First-principles data

Formula	System	Theory	Remark	Result
amorphous Al₂O₃ surface bearing 7.2 OH groups per nm²	reaction HfCp2Me2 → Hf(C5H5)2Me* + Me* (HfCp2Me2 = bis(cyclopentadienyl)dimethylhafnium), 1.11 nm² cell	optB88-vdW//r2SCAN+rVV10	r2SCAN+rVV10 missed its lab check on barriers; includes a surface proton's move; one patch of a glass that a learned potential made; other bonds change too; the slab has a lower form	activation barrier (from the adsorbed state) 1.28 eV
α-cristobalite SiO₂(101) with 4.9 Q3 silanols (single Si-OH) per nm²	reaction O-Hf(MeCp)2(OMe)* + H2O → O-Hf(MeCp)(OH)(OMe)* + MeCpH (co-reactant's ligand exchange; following O-H* + Hf(MeCp)2Me(OMe) → O-Hf(MeCp)2(OMe)* + CH4; the grafted Hf is bonded to one O of the surface), 1.63 nm² cell	ωB97M-V//r2SCAN+rVV10	r2SCAN+rVV10 missed its lab check on barriers; a higher saddle may lie on the way	activation barrier (from the adsorbed state) 1.38 eV; transition-state energy (relative to the separated reactants) 0.70 eV; reverse barrier (from the adsorbed products) 0.91 eV; overall barrier (largest rise from any state to a later one, desorption included) 1.38 eV
Si(111), with one H on each top Si atom	etch step (*Si)GeH3 → *SiH + GeH2(g) (GeH2 leaving), 1.15 nm² cell	ωB97M-V//r2SCAN+rVV10 with a CCSD(T) cluster correction	r2SCAN+rVV10 missed its lab check on barriers; a lower path may exist; the products lie above the transition state; the saddle covers only part of the step	activation barrier 1.58 eV; overall barrier (largest rise from any state to a later one, desorption included) 2.13 eV
fluorinated monoclinic HfO2(-111), with 18.3 F per nm²	ligand transfer F* + AlCl(CH3)2 → Cl* + AlF(CH3)2, which hands Cl to a top Hf atom (originally bonded to 5 F and 3 O; already with 1 Cl in place of as many F), 1.31 nm² cell	r2SCAN+rVV10	this method missed its lab check on barriers; a lower path may exist; the starting surface has a lower form; the surface is metastable, as it has a lower form	activation barrier (from the adsorbed state) 0.81 eV; transition-state energy (relative to the separated reactants) -0.64 eV; reverse barrier (from the adsorbed products) 0.23 eV
clean TiN(100)	reaction CH3S* → CH3* + S* at a full inhibitor layer of methanethiol (bound by MeSH → CH3S* + ½ H2; 6.2 per nm²), 1.78 nm² cell	rev-vdW-DF2//r2SCAN+rVV10	r2SCAN+rVV10 missed its lab check on layers' densities and losses	activation barrier 1.80 eV
bare Si0.5Ge0.5(100), with buckled dimers (p(2×2))	reaction Si2H6 → SiH3* + SiH3*, 1.22 nm² cell	optB88-vdW//r2SCAN+rVV10	r2SCAN+rVV10 missed its lab check on barriers; a lower path may exist; one random arrangement of the alloy	activation barrier (from the adsorbed state) 0.85 eV; transition-state energy (relative to the separated reactants) 0.24 eV
clean GaN(101̄0) surface	etch step *NH2 + *NH → *N + NH3(g) (NH3 forming from NH2 and a neighbouring NH; once the site has reacted with 3 HF), 0.99 nm² cell	r2SCAN+rVV10	not checked against measurements; the initial surface may have a lower form	activation barrier 3.15 eV; reverse barrier (from the adsorbed products) 0.66 eV
Cl/Si(001)-(2×1) with one subsurface C atom under the active site	reaction H2(g) + Cl* → H* + HCl(g) (exchange with a surface group; the two bonds swap partners) at a surface Si atom, 2.36 nm² cell	RPBE//r2SCAN+rVV10	not checked against measurements	activation barrier (from the adsorbed state) 2.24 eV; transition-state energy (relative to the separated reactants) 2.25 eV; reverse barrier (from the adsorbed products) 1.83 eV
β-Si3N4(0001) with 6.0 NH2 and 6.0 NH per nm²	reaction N-H* + Si(OEt)4 → N-Si(OEt)3* + EtOH (first ligand exchange), 1.50 nm² cell	ωB97M-V//r2SCAN+rVV10	r2SCAN+rVV10 missed its lab check on barriers; a higher saddle may lie on the way	activation barrier (from the adsorbed state) 1.29 eV; transition-state energy (relative to the separated reactants) 0.40 eV; reverse barrier (from the adsorbed products) 0.91 eV; overall barrier (largest rise from any state to a later one, desorption included) 1.29 eV
a-SiCN:H with 39 at.% H (modeled as Si₃₆N₂₂C₂₈H₅₄)	reaction Si-CH3 + H2 → Si-H + CH4 of one molecule with one Si-CH3 bond, at the bond with the lowest transition state found	PBE0-D3(BJ) on r2SCAN+rVV10 geometries	barely checked against measurements; the glass is a bond-switching model; probably about 0.2 eV too low, to judge by coupled cluster on molecules	activation barrier (from the molecule's lowest state beside the bond) 2.68 eV
otherwise H-covered Si0.75Ge0.25(001)-2×1	reaction Cl* + H* → HCl(g) (recombinative desorption) at the two atoms of one dimer (Si-Cl and Si-H), 2.41 nm² cell	RPBE//r2SCAN+rVV10	r2SCAN+rVV10 missed its lab check on barriers; no saddle was found; one random arrangement of the alloy	activation barrier 2.46 eV
c(4×4)β reconstruction of clean In₀.₅Ga₀.₅As(001)	reaction 2 As (top layer) → As2(g) + a dimer vacancy (desorption of a group V dimer) at the two atoms of one dimer (bare As and bare As), the dimer is the middle one of its block, 1.38 nm² cell	HSE06-D3(BJ)//r2SCAN+rVV10	not checked against measurements; for the first to leave a perfect terrace; no saddle was found; one random arrangement of the alloy	activation barrier 4.27 eV